DFT results

La2FeAlO6 (C2/m) was studied in PBEsol (remark: not the ground state), where its maximum spin magnetic moment on a single atom equals 3.879 μB. Within HSE06, the (001) facet of monoclinic CsMoO$_3$ (P2$_1$/m, #11) (film thickness 14.2 Å) is found to have a maximum spin magnetic moment on a single atom of 0.911 μB. orthorhombic CuGeO$_3$ was studied in LDA (remark: not the ground state), where its maximum spin magnetic moment on a single atom equals 0.000 μB. Within PBEsol, a neutral chromium interstitial in cubic K$_2$NaCrH$_6$ (Fm-3m, #225) (cell size N$_{atoms}$ = 30) is found to have a maximum spin magnetic moment on a single atom of 3.294 μB. Within HSE06, a substitutional molybdenum impurity at the silicon site in cubic perovskite SrSiO$_3$ (1 out of 8) (remark: doubtful: differences from other cells or methods may come from unequal k-meshes, smearings or other settings) is found to have a maximum spin magnetic moment on a single atom of 1.599 μB. orthorhombic Rb$_2$MnSe$_2$ (Ibam, #72) was studied in r2SCAN+rVV10 (remark: not the ground state), where its maximum spin magnetic moment on a single atom equals 4.461 μB. Within r2SCAN, a neutral P vacancy (site 3 of 8) in In3Al5P8 (R3m) (48-atom cell) is found to have a maximum spin magnetic moment on a single atom of 0.091 μB. Within HSE06, monoclinic Cr$_3$MnO$_8$ (Cm, #8) is found to have a maximum spin magnetic moment on a single atom of 2.716 μB. orthorhombic ZnCrAlS$_4$ (Imma, #74) was studied in PBEsol, where its maximum spin magnetic moment on a single atom equals 2.727 μB. The (11-20) surface of Li2NbVSe4 (P-6m2) (8.6 Å film) was studied in HSE06 (remark: doubtful), where its maximum spin magnetic moment on a single atom equals 1.760 μB. A neutral oxygen interstitial in cubic Cs$_3$SO$_4$F (P-43m, #215) (cell size N$_{atoms}$ = 36) was studied in r2SCAN (remark: doubtful: differences from other cells or methods may come from unequal k-meshes, smearings or other settings), where its maximum spin magnetic moment on a single atom equals 1.545 μB. Within TM, trigonal Ta$_2$VO$_6$ (P-31m, #162) is found to have a maximum spin magnetic moment on a single atom of 2.422 μB. A neutral iodine vacancy defect (site 2 of 3) in monoclinic CsBe$_2$I$_5$ (C2, #5) (cell size N$_{atoms}$ = 32) was studied in PBEsol (remark: doubtful), where its maximum spin magnetic moment on a single atom equals 0.302 μB. monoclinic CaMnGe$_2$O$_7$ (C2, #5) was studied in PBEsol+U, where its maximum spin magnetic moment on a single atom equals 3.085 μB. Within LDA, rhombohedral HgRhF$_6$ (R-3, #148) is found to have a maximum spin magnetic moment on a single atom of 0.624 μB. Within HSEsol, the (010) facet of orthorhombic FeNi$_5$ (Cmmm, #65) (film thickness 5.2 Å) is found to have a maximum spin magnetic moment on a single atom of 3.304 μB. rhombohedral Ba$_3$SmInS$_6$ (R-3c, #167) was studied in PBEsol, where its maximum spin magnetic moment on a single atom equals 5.238 μB. Within r2SCAN, a substitutional silicon impurity at the oxygen site in cubic BaZrO$_3$ (Pm-3m, #221) (x_Si = 4.17%) (remark: doubtful) is found to have a maximum spin magnetic moment on a single atom of 0.728 μB. Within r2SCAN, the (100) surface of Na2SrCoO4 (I-4) (5.7 Å film) is found to have a maximum spin magnetic moment on a single atom of 1.998 μB. The (11-20) facet of rhombohedral Gd$_2$CCl (R-3m, #166) (film thickness 3.6 Å) was studied in r2SCAN, where its maximum spin magnetic moment on a single atom equals 6.995 μB. trigonal RbIrPoO$_6$ (P312, #149) was studied in mBEEF, where its maximum spin magnetic moment on a single atom equals 1.079 μB. monoclinic MgMnBi$_2$S$_4$Cl$_2$ (C2/m, #12) was studied in r2SCAN+rVV10 (remark: not the ground state), where its maximum spin magnetic moment on a single atom equals 4.471 μB. Within LDA, a (001) film of Pb2RuBiO6 (about 8 Å thick (on the ordered crystal's own axes), with Sr for the outermost Pb) is found to have a maximum spin magnetic moment on a single atom of 1.637 μB. monoclinic CuSiO$_3$ (P2$_1$/m, #11) was studied in rev-vdW-DF2 (remark: not the ground state), where its maximum spin magnetic moment on a single atom equals 0.634 μB. A substitutional molybdenum impurity at the zirconium site in orthorhombic perovskite SrZrO$_3$ (Pnma, #62) (x_Mo = 12.5%) was studied in HSE06 (remark: doubtful: differences from other cells or methods may come from unequal k-meshes, smearings or other settings), where its maximum spin magnetic moment on a single atom equals 1.229 μB. A neutral niobium-on-bromine antisite (site 1 of 3) in orthorhombic Cs$_5$Nb$_2$S$_4$Br$_9$ (Immm, #71) (cell size N$_{atoms}$ = 40) was studied in r2SCAN (remark: doubtful: two programs disagree under PBEsol), where its maximum spin magnetic moment on a single atom equals 4.539 μB. A substitutional niobium impurity at the titanium site in monoclinic MgTiTa$_2$O$_8$ (C2, #5) (1 out of 4) was studied in HSE06 (remark: doubtful: differences from other cells or methods may come from unequal k-meshes, smearings or other settings), where its maximum spin magnetic moment on a single atom equals 0.517 μB. zircon-type TmCrO$_4$ was studied in r2SCAN, where its maximum spin magnetic moment on a single atom equals 1.928 μB. Within LDA, Ca2CuAgCoO2S2 (I-4m2) (remark: doubtful) is found to have a maximum spin magnetic moment on a single atom of 1.524 μB. Within HSE03, a neutral S vacancy (site 6 of 8) in VMo2TaS8 (P3m1) (36-atom cell) is found to have a maximum spin magnetic moment on a single atom of 1.126 μB. The (11-20) facet of hexagonal EuAuAs (P6$_3$/mmc, #194) (film thickness 8.8 Å) was studied in HISS, where its maximum spin magnetic moment on a single atom equals 6.962 μB. BaCu3O4 (Cmmm) was studied in SOGGA (remark: doubtful: the moment doesn't fit the electron count, so bands are partly filled on this k-mesh), where its maximum spin magnetic moment on a single atom equals 0.231 μB.